{"compound": "non-crystalline Ga-Zn oxide of metal composition Ga:Zn = 1:1", "system": "O atom (neighbours Ga at 1.85 Å (which has 4 O), Ga at 1.87 Å (4 O), Zn at 2.00 Å (3 O), Zn at 2.43 Å (4 O); 3.48 Å from the defect) at an O vacancy (charge 0; the missing O was bonded to 2 Ga and 1 Zn; nearest metals Ga at 1.4 Å, Zn at 1.8 Å, Ga at 2.1 Å, Ga at 3.3 Å and Zn at 3.3 Å)", "method": "r²SCAN", "remark": "such values missed their lab check; a learned potential made the glass; the sign means little, as η is near 1", "NQCC C_Q for ¹⁷O [MHz]": 3.39, "η (EFG)": 0.87}
{"compound": "amorphous Ga-Zn oxide (Ga:Zn = 5:1)", "system": "O atom (bonded to 4 Ga at 1.89 to 2.11 Å), defect-free, quenched sample 2", "method": "r2SCAN with semicore states", "remark": "such values missed their lab check; a learned potential made the glass", "NQCC C_Q for ¹⁷O [MHz]": 2.78}
{"compound": "amorphous multicomponent oxide with In, Ga and Zn cations in a mole ratio of 1:1:2", "system": "O atom (bonded to 1 Ga and 3 Zn; 2.99 Å from the defect) at an O vacancy (charge 0; the missing O was bonded to 1 In, 1 Ga and 2 Zn; nearest metals Zn at 1.6 Å, In at 1.9 Å, Zn at 2.3 Å, Ga at 2.5 Å and Zn at 3.2 Å)", "method": "LAK on r2SCAN geometries", "remark": "such values missed their lab check; a learned potential made the glass; it may ionize in a larger cell; includes a lasting rearrangement of the glass", "NQCC C_Q for ¹⁷O [MHz]": -2.31}
{"compound": "amorphous In-Zn oxide (In:Zn = 1:5)", "system": "O atom (bonded to 1 In and 3 Zn; 2.89 Å from the defect) (the higher in coupling of 2 such) at an O vacancy holding one H (charge +1; as H on metal; the missing O was bonded to 1 In and 4 Zn; nearest metals Zn at 1.8 Å, Zn at 2.2 Å, In at 2.2 Å, Zn at 2.6 Å and Zn at 2.7 Å)", "method": "r²SCAN", "remark": "such values missed their lab check; a learned potential made the glass", "NQCC C_Q for ¹⁷O [MHz]": 1.88, "η (EFG)": 0.77}
{"compound": "amorphous Ga2O3", "system": "O atom (bonded to 3 Ga; 3.56 Å from the defect) (the lower in coupling of 2 such) at an O vacancy holding two H (charge 0; as two H on metals; the missing O was bonded to 3 Ga; nearest metals Ga at 1.8 Å, Ga at 1.8 Å, Ga at 2.5 Å, Ga at 3.1 Å and Ga at 3.5 Å)", "method": "LAK on r2SCAN geometries", "remark": "such values missed their lab check; a learned potential made the glass", "NQCC C_Q for ¹⁷O [MHz]": 4.20}
{"compound": "amorphous multicomponent oxide with In, Ga and Zn cations in a mole ratio of 3:1:2", "system": "O atom (bonded to 1 In and 2 Ga; 1.68 Å from the defect) at interstitial H (charge +1; as a hydroxyl; nearest metals In at 2.6 Å, In at 2.6 Å, In at 2.7 Å, Ga at 2.8 Å and Ga at 2.9 Å)", "method": "r²SCAN", "remark": "such values missed their lab check; a learned potential made the glass; the sign means little, as η is near 1", "NQCC C_Q for ¹⁷O [MHz]": 3.69, "η (EFG)": 0.91}
{"compound": "amorphous multicomponent oxide with In, Ga and Zn cations in a mole ratio of 4:2:3", "system": "O atom (bonded to 1 In and 2 Zn; 3.48 Å from the defect) at an O vacancy holding two H (charge +2; as one H on metal and a hydroxyl; the missing O was bonded to 3 In; nearest metals In at 2.0 Å, In at 2.2 Å, In at 2.2 Å, Ga at 3.0 Å and Zn at 3.1 Å)", "method": "r²SCAN", "remark": "such values missed their lab check; a learned potential made the glass", "NQCC C_Q for ¹⁷O [MHz]": 4.43, "η (EFG)": 0.68}
{"compound": "amorphous InGaZnO4", "system": "O atom (bonded to 2 In, 1 Ga and 1 Zn; 2.97 Å from the defect) at an O vacancy holding one H (charge -1; as H on metal; the missing O was bonded to 3 In and 1 Zn; nearest metals Zn at 1.7 Å, In at 2.0 Å, In at 2.3 Å, In at 2.3 Å and Zn at 3.0 Å)", "method": "r²SCAN", "remark": "such values missed their lab check; a learned potential made the glass; it may ionize in a larger cell; metals trap two of the electrons, and in HSE06 such forms are almost never as stable as charge +1", "NQCC C_Q for ¹⁷O [MHz]": 1.67, "η (EFG)": 0.22}
{"compound": "amorphous In-Ga-Zn oxide (In:Ga:Zn = 2:1:1)", "system": "O atom (bonded to 3 In and 1 Ga; 3.77 Å from the defect) at interstitial H (charge +1; as a hydroxyl; nearest metals Ga at 2.5 Å, In at 2.6 Å, In at 2.6 Å, Zn at 2.8 Å and In at 2.9 Å)", "method": "LAK on r2SCAN geometries", "remark": "such values missed their lab check; a learned potential made the glass", "NQCC C_Q for ¹⁷O [MHz]": 2.43}
{"compound": "amorphous Ga-Zn oxide (Ga:Zn = 1:2)", "system": "O atom (bonded to 4 Zn; 2.77 Å from the defect) at an O vacancy holding two H (charge 0; as two H on metals; the missing O was bonded to 2 Ga and 1 Zn; nearest metals Ga at 1.8 Å, Zn at 2.0 Å, Zn at 2.5 Å, Zn at 2.6 Å and Zn at 3.5 Å)", "method": "HSE06 on r2SCAN geometries", "remark": "such values missed their lab check; a learned potential made the glass; includes a lasting rearrangement of the glass", "NQCC C_Q for ¹⁷O [MHz]": 2.67}
{"compound": "amorphous multicomponent oxide with In, Ga and Zn cations in a mole ratio of 3:1:1", "system": "O atom (bonded to 1 In, 2 Ga and 1 Zn; 3.78 Å from the defect) at an O vacancy (charge 0; the missing O was bonded to 2 In and 1 Zn; nearest metals In at 1.7 Å, Zn at 1.8 Å, In at 1.9 Å, In at 3.3 Å and Zn at 3.3 Å)", "method": "LAK on r2SCAN geometries", "remark": "such values missed their lab check; a learned potential made the glass; it may ionize in a larger cell; includes a lasting rearrangement of the glass", "NQCC C_Q for ¹⁷O [MHz]": -2.51}
{"compound": "non-crystalline In-Ga oxide of metal composition In:Ga = 3:1", "system": "O atom (bonded to 4 In at 2.08 to 2.23 Å), defect-free, quenched sample 3", "method": "LAK on r2SCAN geometries", "remark": "such values missed their lab check; a learned potential made the glass", "NQCC C_Q for ¹⁷O [MHz]": -2.16}